DFT results

According to r2SCAN, DyCuAs2 (P4/nmm) has a mean Bader basin volume (Dy) of 16.0 Å³, a mean Bader basin volume (Cu) of 12.8 Å³ and a mean Bader basin volume (As) of 22.7 Å³.

At the r2SCAN level, CuFe₃Zr₂ (P6₃/mmc) shows a mean Bader charge (Zr) of 1.28 e, a mean Bader charge (Fe) of -0.58 e and a mean Bader charge (Cu) of -0.84 e.

At the r2SCAN level, AlGa₃Ag₄Ca₂ (P-4m2) shows a unscreened plasma energy of free electrons of 6.33 eV, a least unscreened plasma energy over polarisations of 5.82 eV, a lowest plasmon of 11.18 eV, a plasmonic quality −ε1/ε2 at 633 nm of 1.3, a sunlight absorbed by an opaque piece of 25 % and a daylight through a 10 nm film of 36 %.

At the r2SCAN level, Sn₂Ga₂ZnAg₇ (Cmmm) shows a permittivity at 633 nm (ε1) of -21 and a permittivity at 633 nm (ε2) of 18.

According to r²SCAN shifted to the HSE06 gap, MoWO₆ (R3m) has a refractive index at 589 nm (across c) of 2.47 and a refractive index at 589 nm (along c) of 2.19.

At the r2SCAN level, Ru₄PrP₁₂ (Im-3) shows a volume of 15.5 Å³/atom.

At the r²SCAN+rVV10 shifted to the HSE06 gap level, C₂₆H₃₈N₂ (P-1) shows a refractive index at long wavelengths of 1.68, an electronic permittivity of 2.83, a refractive index at 589 nm of 1.71, a birefringence at long wavelengths of 0.193, a birefringence at 589 nm of 0.216 and a Abbe number of 35.

According to r²SCAN+rVV10, Ca₄Te₃S (P2/c) has an energy above hull of 45 meV/atom, a cohesive energy of 4.45 eV/atom, a density of 4.03 g/cm³ and a formation energy with spin-orbit coupling of -2.015 eV/atom.

At the r2SCAN level, La2Ir4SnAs3 (P-4m2) shows a states at Fermi level with spin-orbit coupling of 0.52 per eV per atom.

At the r2SCAN level, Ga₂PdNi (P2₁) shows a plasma frequency of 3.79 eV, a rms Fermi velocity of 5.01 ×10⁵ m/s, a resistivity times mean free path of 18.0 ×10⁻¹⁶ Ω m², a lowest plasma frequency of 3.60 eV, a highest plasma frequency of 3.93 eV and a resistivity times mean free path along best axis of 17.0 ×10⁻¹⁶ Ω m².

According to r²SCAN+rVV10, TaCu₂RbTe₄ (Ama2) has an elastic constant (C44) of 14.4 GPa, an elastic constant (C55) of 13.8 GPa and an elastic constant (C66) of 1.8 GPa.

At the r2SCAN level, Zn₄OF₆ (P6₃mc) shows a formation energy of -2.32 eV/atom.

At the r2SCAN level, AuRhSc (P6₃/mmc) shows a permittivity at 633 nm (ε1) of 2.8 and a permittivity at 633 nm (ε2) of 29.

At the r²SCAN+rVV10 level, C₂₂H₂₈K₂O₁₄ (P-1) shows an elastic constant (C44) of 7.5 GPa, an elastic constant (C55) of 9.4 GPa, an elastic constant (C66) of 13.4 GPa, an elastic constant (C14) of -1.0 GPa, an elastic constant (C15) of 2.4 GPa and an elastic constant (C16) of -4.8 GPa.

According to r2SCAN, Zn₂NiSr (R-3m) has an elastic constant (C11) of 129 GPa, an elastic constant (C12) of 55.9 GPa, an elastic constant (C13) of 20.6 GPa, an elastic constant (C33) of 95.6 GPa, an elastic constant (C44) of 13.3 GPa and an elastic constant (C14) of 8.8 GPa.

According to r2SCAN, TiTl₂Cl₂F₄ (C2/m) has a field gradient Vzz (Cl) of 7.73 ×10²¹ V/m², a field gradient's asymmetry (Cl) of 0.18, a quadrupole coupling size (Cl) of 15.3 MHz, a highest NQR line (Cl) of 7.68 MHz, a field gradient Vzz (F) of 4.15 ×10²¹ V/m² and a field gradient's asymmetry (F) of 0.83.